Compound	Symmetry	Theory	Remark	net magnetization [Bohr magnetons per atom]
Ru₃TiB₂	P6̄2m, hexagonal	r2SCAN	the magnetic order is undecided	0.0
In2WN4	Imma	r2SCAN	-	0.0
Zr₅CaC₃	P1̄, triclinic	r2SCAN	the magnetic order is undecided	0.0
Co₂Cu₈Tl₃S₈	I4/mmm, tetragonal	r2SCAN	-	0.0
RhCu₂O₂F	P2/m, monoclinic	r2SCAN	-	0.0
IrMn₂O₆	Pbcn, orthorhombic	r2SCAN+U	-	0.6
hexagonal yttrium trihydroxide	-	r2SCAN+rVV10	-	0.0
Zr₂PtO₆	P4₂/mnm, tetragonal	HSE06	-	0.0